With r²SCAN with HSE06 band edges, we obtain for the point defect Mg(Al) in Al5As3S3 [Pmm2] (site 2g at 0 0.35 0.03) (remark: further charges may be stable) a ZPL energy for electron capture by the 0 charge state of 1.59 eV, a Franck–Condon shift for electron capture at charge 0 of 0.66 eV, a ⟨ħω⟩ (e⁻ capture, initial q = 0) of 38 meV, a lower bound on the Huang–Rhys factor S for electron capture in charge state 0 of 17.4, a classical CC-diagram barrier to nonradiative electron trapping by a defect of charge 0 of 0.33 eV and a peak photon energy emitted if electron capture by the 0 charge state is radiative of 0.94 eV.
Calculations on the point defect O(i) in BaAu2O4 [I4_1/a] (in equilibrium with the phases into which the crystal would decompose) with r²SCAN with HSE06 band edges (remark: further charges may be stable) yield an energy of formation for net charge 0 with the electron chemical potential at the VBM of 2.33 eV, an energy of formation for net charge -1 with the electron chemical potential at the VBM of 5.61 eV and an energy of formation for net charge -2 with the electron chemical potential at the VBM of 8.77 eV.
Calculations on TaMnSi(10-10) surface [P-62m] (Ta-terminated, with Si beneath) with r²SCAN yield a tensile surface stress τ averaged over in-plane directions of 1.1 N/m.
With r²SCAN+rVV10, we obtain for a self-trapped hole (STH) in AgMgGaSe3 [Cm] (remark: no self-trapped carrier was found) a polaron binding energy of 0.00 eV.
Calculations on shandite-type Pd3Tl2S2(10-11) surface (PdTl-terminated, with S beneath and, on the other side, S-terminated, with Pd2Tl beneath) with r²SCAN yield a mean surface excess energy per unit area of 0.81 J m-2 and a mean tensile surface stress τ (in-plane average) of 0.7 N/m.
Calculations on the point defect F(C) in 4H-SiC [P6_3mc] with r²SCAN yield a metastable (3+/2+) triple donor level above the valence band of 0.76 eV and a metastable (2+/+) double donor level above the valence band of 0.67 eV.
With r²SCAN+rVV10 with HSE06 band edges, we obtain for the point defect Li(Zn) in Mg2CdZn2Te5 [I-4m2] (in the growth that favours it most) a formation energy for EF in the middle of the band gap of -0.03 eV.
Calculations on YCu2Ge2(101) surface [I4/mmm] (Cu-terminated, with Ge beneath and, on the other side, Y-terminated, with Cu beneath) with r²SCAN yield a mean surface excess energy per unit area of 1.49 J m-2 and a mean tensile surface stress τ (in-plane average) of 0.8 N/m.
With DD-RSH-CAM, we obtain for the point defect Br(S) in ZrP2S6 [P4_2/m] (site 8k at 0.21 0.31 0.18) (remark: further charges may be stable) a (+/−) transition level above the valence band of 2.08 eV and a (+/−) transition level below the conduction band of 0.95 eV.
Calculations on the point defect Dy(Ba) in BaZrO3 [I4/mcm] (in the growth that favours it most) with r²SCAN with HSE06 band edges (remark: further charges may be stable) yield an energy of formation for net charge +1 with the electron chemical potential at the VBM of -2.71 eV and an energy of formation for net charge 0 with the electron chemical potential at the VBM of 1.98 eV.
With HSE06, we obtain for C6H4Cl2N2NiS [Pmma] a computed Eg (1L) of 2.31 eV.
With r²SCAN with HSE06 band edges, we obtain for Al on Mg's site in BaMg5As4 [P-3m1] (site 2d at 1/3 2/3 0.21, in the growth that favours it most) a formation energy for EF in the middle of the band gap of -0.10 eV.
Calculations on the point defect V(S) in AgGaSiS4 [I-4] with r²SCAN with HSE06 band edges yield a 0–0 transition energy for hole capture starting from charge state -1 of 2.21 eV, a lattice relaxation energy for hole capture by the -1 charge state of 0.36 eV, an average phonon energy for hole capture in charge state -1 of 34 meV, a lower limit on the Huang–Rhys factor for hole capture by a center of charge -1 of 10.5, a classical barrier for nonradiative hole capture in charge state -1 of 2.34 eV and a luminescence band maximum for radiative capture of a hole by the defect with charge -1 of 1.84 eV.
With r²SCAN, we obtain for Sc3Mn3Al7Si5(0001) surface [P6_3/mmc] (terminated by 3 Al, with Si beneath) a vacuum work function of 4.51 eV.
Calculations on Sr(Hf)–H(i) in HfZrO4 [Pc] (an ordered alloy) with HSE06 (remark: the host may rearrange around Sr_Hf–H_i(+1)) yield a total magnetic moment in charge state +1 of 0 Bohr magnetons.
With r²SCAN+rVV10, we obtain for Sr3In2P4(010) surface [Pnnm] (Sr-terminated, with P beneath) a computed E_gap at the surface of 0.98 eV.
Calculations on a random mixed crystal of Gd0.25Y0.75VO3 [Pnma] with HSE06 yield a computed band gap of 2.39 eV.
Calculations on Sn vacancy in Zn2SnSiP4 [I-4] with r²SCAN with HSE06 band edges (remark: further charges may be stable) yield an emission FWHM at room temperature for electron capture in charge state +1 of 0.38 eV.
Calculations on the (0001) surface of Sc5Ge3 [P63/mcm] (ending in half a plane of Sc over Sc3Ge3) with r²SCAN yield an outward displacement of the outermost Sc atoms relative to the slab centre of -0.14 Å.
With r²SCAN, we obtain for the (110) surface of YMn4Al8 [I4/mmm] (ending in half a plane of Mn over 2 Al) a local moment on the manganese atoms nearest the surface of 3.87 Bohr magnetons.
With r²SCAN, we obtain for YPd2O4(101) surface [I4_1/a] (O-terminated, with O and 3 Pd beneath) a vacuum work function of 6.09 eV.
With r²SCAN with HSE06 band edges, we obtain for the point defect Ag(Sr) in SrAgSF [P4/nmm] (in the growth that favours it most) (remark: The perfect crystal gains by a distortion that a defect or a carrier set off in another calculation, so it is probably unstable at 0 K, and these numbers are for the undistorted form) a formation energy for EF in the middle of the band gap of 1.36 eV.
Calculations on the point defect Ni(Mg) in Mg3CdTe4 [P-43m] with r²SCAN+rVV10 with HSE06 band edges yield a (+/0) donor level above the valence band of 0.36 eV, a (+/0) donor level below the conduction band of 2.39 eV, a (0/−) acceptor level above the valence band of 1.82 eV and a (0/−) acceptor level below the conduction band of 0.94 eV.
With r²SCAN with HSE06 band edges, we obtain for the point defect V(Ga) in GaPSeS3 [P1] (remark: further charges may be stable) a (2−/3−) triple acceptor level above the valence band of 2.10 eV and a (2−/3−) triple acceptor level below the conduction band of 1.04 eV.
With r²SCAN+rVV10, we obtain for antifluorite Rb2S(110) surface [Fm-3m] (Rb2S-terminated, with Rb2S beneath, from the bulk band edges) a valence band maximum below the vacuum level of 3.61 eV.
With HSE06, we obtain for V(Ge)–V(O) in hexagonal GeO2 (remark: the host may rearrange around v_Ge–v_O(0); v_Ge–v_O(0) may not be converged; v_Ge–v_O can rearrange into a lower defect; v_Ge can rearrange into a lower defect) an E_bind (isolated defects minus complex) for (V(Ge)-V(O))^0 formed from V(Ge)^0 + V(O)^0 of 3.80 eV.
Calculations on the point defect La(Sr) in BaSr3O4 [Cmmm] (site 2b at 0.5 0 0, in the growth that favours it most) with r²SCAN with HSE06 band edges yield an energy of formation for net charge +1 with the electron chemical potential at the VBM of -3.82 eV and an energy of formation for net charge 0 with the electron chemical potential at the VBM of 0.34 eV.
With DD-RSH-CAM, we obtain for the point defect V(N) in GaAl3N4 [Pm] (site 1a at 0.88 0 0.34) (remark: further charges may be stable) a (3+/2+) triple donor level above the valence band of 1.22 eV, a (3+/2+) triple donor level below the conduction band of 4.48 eV, a (2+/+) double donor level above the valence band of 1.34 eV, a (2+/+) double donor level below the conduction band of 4.35 eV, a (+/0) donor level above the valence band of 4.55 eV and a (+/0) donor level below the conduction band of 1.14 eV.
With r²SCAN, we obtain for the neutral point defect V(Rh) in Mo3RhB3 [Cmcm] (Rh-rich) an E_f of 1.84 eV.
Calculations on O(N)–P(N) in GaN with HSE06 yield a total magnetic moment in charge state +1 of 0 Bohr magnetons.
Calculations on diffusion of interstitial H in MgO (singly positive) with HSE06 (remark: this method missed its lab check) yield a migration barrier in all three dimensions of 0.36 eV.
With HSE06, we obtain for the point defect Al(Ge) in Mg2GeSiN4 [Pmn2_1] (remark: further charges may be stable) a (0/−) acceptor level above the valence band of 0.75 eV and a (0/−) acceptor level below the conduction band of 3.22 eV.